First-principles data

Formula  Case  Functional  Remark  Result
unsupported 6-cation-layer (001) slab cleaved from ferroelectric o-Hf0.5Zr0.5O2 (Pca21)  polar axis c, Hf and Zr in alternate planes, with 2 HCl taken up on each face per 26 Å² cell, faces named by its polarization as cut  r²SCAN+rVV10  not checked against measurements; the film left that phase as it relaxed, and what it became depends on the search  spacing between cation layers 1 and 2 (counted from the polarization's positive face) 2.320 Å; spacing between cation layers 2 and 3 (counted from the polarization's positive face) 2.705 Å; spacing between cation layers 3 and 4 (counted from the polarization's positive face) 2.343 Å; spacing between cation layers 4 and 5 (counted from the polarization's positive face) 2.705 Å; spacing between cation layers 5 and 6 (counted from the polarization's positive face) 2.320 Å
isolated slab with 8 metal-atom layers built from bulk P21/c HfO2 in the (110) orientation  with 1 HCl taken up on each face per 38 Å² cell  r²SCAN+rVV10  not checked against measurements  spacing between cation layers 1 and 2 (counted from the surface, mean of both faces) 1.383 Å; spacing between cation layers 2 and 3 (counted from the surface, mean of both faces) 2.173 Å; spacing between cation layers 3 and 4 (counted from the surface, mean of both faces) 1.474 Å; spacing between cation layers 4 and 5 (counted from the surface, mean of both faces) 2.129 Å